Computed values

HSE06 ΔSCF on r2SCAN+rVV10 geometries predicts that a Zr atom (in a molecule with no bond to the surface; bonded to 4 N) of intact adsorbed Zr(NEtMe)4 on CH₃-terminated amorphous SiO₂ (4.1 Si-CH₃ nm⁻²) (at a coverage of 0.69/nm²) (remark: its lab check passed, but had no case like this; one small patch, and a learned potential made the glass; its calibration, in a metal, may not carry over; less sure for a transition metal in a compound) has a Zr 3d5/2 core-electron binding energy (CEBE) from the adsorbate-free substrate's vacuum level on a scale anchored to one measured line of 184.51 eV.
PBEsol ΔSCF on r2SCAN+rVV10 geometries predicts that a surface Zr atom (bonded to 6 O, and to O of the adsorbate; 1.5 Å below the adsorbate-free surface's top heavy atom; one of 2 alike) beside intact adsorbed RuO4 on ZrO₂(-111) (monoclinic, hydroxylated, bridging OH at 4.5 nm⁻²) (at a coverage of 0.75/nm²) (remark: its lab check passed, but had no case like this; its calibration, in a metal, may not carry over; a bond of the surface opens; less sure for a transition metal in a compound) has a Zr 3d5/2 core-electron binding energy (CEBE) from the adsorbate-free substrate's vacuum level on a scale anchored to one measured line of 185.76 eV.